PBEsol on rescaled r2SCAN geometries predicts that an isolated [100] nanowire with a diameter of 1.95 nm, made of molybdenum [Im-3m] (60 atoms per repeat) (remark: this method missed its lab check on elements' work functions) has an electron work function of 4.24 eV.
ωB97X-D3(BJ) predicts that the exchange reaction MoCl4(g) + Al(C2H5)3(g) → Mo(C2H5)Cl3(g) + Al(C2H5)2Cl(g) has a reaction entropy ΔS_r (298 K, 1 bar) of 18.7 J/(mol K) and a zero-point vibrational energy contribution to the heat of reaction of 1.6 kJ mol⁻¹.
ωB97M-V//ωB97X-D3(BJ) gives the reactant complex of the gas-phase abstraction Ti(CH3)2Cp2 + CH3 → Ti(CH2)(CH3)Cp2 + CH4 (doublet) (remark: not checked against measurements) an enthalpy at 298 K with respect to the infinitely separated reactants of -4.3 kJ mol⁻¹.
HSE06 (relaxed in HSE06) gives interstitial H in amorphous In-Ga-Sn-Zn oxide (In:Ga:Sn:Zn = 2:1:1:2) (remark: a learned potential made the glass; not checked against measurements; the RPA puts such levels lower in energy; some of its traps are shallow in r2SCAN, and may ionise in a larger cell) a standard deviation over samples of the +1/-1 transition level, between each charge's most stable site of 0.22 eV.
harmonic transition-state theory on r2SCAN+rVV10//rev-vdW-DF2 gives Rh(CH2CHCH2)(CO)2* dissociation to Rh(CH2CHCH2)(CO)* + CO* on CO-precovered Rh(111) (7.9 CO nm⁻²) (1.01 nm² cell) (remark: the same calculation in rev-vdW-DF2 missed its lab check on clean surfaces' barriers; the slab's lower magnetic state isn't used; may be too fast, as any rise to the separated fragments isn't counted) a log10 of the forward rate coefficient in s⁻¹ at 200 °C of 9.3, a log10 of the forward rate coefficient in s⁻¹ at 300 °C of 9.9, a log10 of the forward rate coefficient in s⁻¹ at 400 °C of 10.4 and a log10(reaction probability per collision from the gas) at 300 °C, site blocking by the layer ignored of 0.0.
r2SCAN on r2SCAN+rVV10 geometries gives a C atom (in C3H9O5Si; bonded to 3 H and O; one of 3 alike) of the adsorbed product of the step O-SiMe(OMe)2* + O3 → O-Si(OMe)2(OOOMe)* (earlier: SiMe(OMe)3 binds at O-H and loses OMe as MeOH) on SiO2(101) (α-cristobalite, single SiOH: 4.9 nm⁻²) (coverage 0.61 per nm²) (remark: the product may have lower forms) a ground-state Bader charge of C of 0.43 e, a Q_Bader of C (final state, incl. core-hole charge) of -0.58 e, an extra electrons in the adsorbate's Bader volumes with the core hole relative to the ground state (overestimate of charge transfer) of 0.09 and a range (max − min) of C 1s shifts over like atoms in the initial-state approximation of 0.44 eV.
HSE gives near-interfacial indium vacancy in the Al2O3/In0.5Ga0.5As(110) system (7.0 Å into the In0.5Ga0.5As from interface 2, the lower (110) face of In0.5Ga0.5As against Al2O3, at a site bonded to 4 As) (remark: one site in one model; this method missed its lab check) an isotropic hyperfine coupling constant A_iso of the 75As nucleus with the most spin density, charge state 0 of 319.6 MHz.
r2SCAN ΔSCF on HSE06 geometries gives a Si atom (bonded to 4 O at 1.61 to 1.64 Å; 4.3 Å from the defect's centre; 2.5 Å into the amorphous SiO2 from the Si/SiO2 interface at the channel's lower face) at interstitial H (charge -1; 1.8 Å into the amorphous SiO2 from the SiO2/Hf0.5Zr0.5O2 interface nearest the channel's lower face) in a stack of (001) silicon with Hf0.5Zr0.5O2 over an interlayer of SiO2 (remark: atoms' shifts narrowly missed their lab check; one small model of the interface; the frozen core made Si's shifts 12% too large in test molecules; includes this model's interface dipole) a Si 2p BE shift (zero at the mean line inside defect-free Si) of 2.49 eV.
r2SCAN+rVV10 predicts that the reaction Si-N + HBr → Si-Br + H-N of one molecule with one Si-N bond in amorphous Hf2Si2O5N2 (at one 1.78 Å bond picked for a low transition state, with the attacked Si bonded to 2 O and 2 N, and the leaving N to 1 Si and 3 Hf at angles of 98°, 112° and 136° to the bond) (remark: barely checked against measurements; a learned potential made the glass; other bonds change too; probably about 0.2 eV too low, to judge by coupled cluster on molecules; the search is unsure in glasses with a metal; the highest of 2 saddles; a higher saddle may lie on the way) has a transition-state energy relative to the gas-phase molecule and pristine glass of 1.96 eV.
r²SCAN gives an O atom (bonded to 3 Ga; 2.76 Å from the defect) at interstitial H (charge +1; as a hydroxyl; nearest metals Ga at 2.4 Å, Zn at 2.5 Å, Zn at 2.6 Å, Zn at 2.8 Å and Ga at 2.9 Å) in amorphous Ga-Zn mixed oxide with a molar Ga-to-Zn ratio of 1:2 (remark: not checked against measurements; a learned potential made the glass; includes a lasting rearrangement of the glass; without the cell's charged background, about 0.2 eV higher per unit of positive charge; with the core hole its sign may differ) an initial-state O 1s core-level binding energy shift relative to the O average in the defect-free film of 0.33 eV and an O 1s binding energy shift in the initial-state approximation, relative to the same atom without the defect of 0.20 eV.
r²SCAN gives interstitial hydrogen in amorphous indium silicon zinc oxide (In:Si:Zn = 3:1:2) (charge -1, with H bonded to In at 1.84 Å, In at 1.88 Å, and 2.37 Å from the nearest O) (remark: a learned potential made the glass; this method's wavenumbers just missed their lab check) a maximum harmonic vibrational wavenumber of H of 1485 cm^-1 and a net atomic charge of H from Bader analysis of -0.41 e.
r²SCAN gives W on the Si site at the coincidence interface between tetragonal WSi2(110) and Ta-terminated TaN(0001) in the WC structure (one antisite atom per 0.71 nm², matched at 4:9 surface cells, rotated by 0.2°, TaN strained by 3.1% and 2.3%) (remark: not checked against measurements; an idealized interface, with no sites tried inside the TaN; the host has moments that may be an artifact; the conductor would break within itself first) a free-surface segregation energy from a substitutional site in bulk WSi2 (negative if bound) (antisite atom on the TaN fracture surface) of -1.20 eV.
HSE gives Ce_W in 2H-tungsten disulfide (with the pure elements as reservoirs) (remark: a hybrid suits this metal reservoir poorly; not checked against measurements) an energy of defect formation with the Fermi level at the gap centre of -0.12 eV.
HSE06-D3(BJ)//r2SCAN+rVV10 with a ωB97M-V cluster correction gives the reaction N-GaMe2* + NH3 + NH3 → N-GaMe(NH2)* + CH4 + NH3 (co-reactant's ligand exchange; following N-H* + GaMe3 → N-GaMe2* + CH4; the grafted Ga is bonded to one N and one NH2 of the surface) on β-Si3N4(0001) with NH2 at 6.0 × 10¹⁴ cm⁻² and NH at 6.0 × 10¹⁴ cm⁻² (1.50 nm² cell) (remark: r2SCAN+rVV10 missed its lab check on barriers) an E_a (from the adsorbed state) of 1.94 eV, a transition-state energy relative to the separated reactants of 1.16 eV and an activation barrier for the reverse reaction, starting from the adsorbed products of 1.95 eV.
r2SCAN + T-matrix and Boltzmann transport predicts that Re_C in 4H-silicon carbide (4H polytype, quasi-cubic (k) C site, charge +3, Re relaxed off the site, no free-carrier scattering, 1e20 defects/cm³, averaged over directions) (remark: this method missed its lab check on dopants that give free carriers; the defect's scattering is probably a little low) has a lattice thermal conductivity κ_L at room temperature for a boundary mean free path of 20 nm of 20.2 W/mK, a lattice thermal conductivity κ_L at room temperature for a boundary mean free path of 100 nm of 35.3 W/mK and a lattice thermal conductivity κ_L at room temperature for a boundary mean free path of 1000 nm of 49.4 W/mK.
HSE06 on r2SCAN geometries gives an O atom (neighbours Ga at 1.89 Å (which has 5 O), Zn at 2.11 Å (4 O), In at 2.11 Å (4 O), Zn at 2.13 Å (4 O); 3.5 Å from the defect) at an O vacancy holding one H (charge 0; as H on metal; the missing O was bonded to 1 In, 1 Ga and 1 Zn; nearest metals Ga at 1.9 Å, Zn at 2.0 Å, In at 2.1 Å, In at 3.2 Å and In at 3.2 Å) in amorphous In-Ga-Zn oxide (In:Ga:Zn = 2:3:1) (remark: not checked against measurements; a learned potential made the glass; it may ionize in a larger cell; this form is never the stable one in HSE06) an isotropic component of the ¹⁷O hyperfine tensor of -42.1 MHz, a smallest-magnitude principal component of the oxygen-17 hyperfine interaction of -32.0 MHz, a principal ¹⁷O hyperfine coupling constant of intermediate magnitude of -32.3 MHz and an oxygen-17 principal hyperfine parameter A of largest magnitude of -61.9 MHz.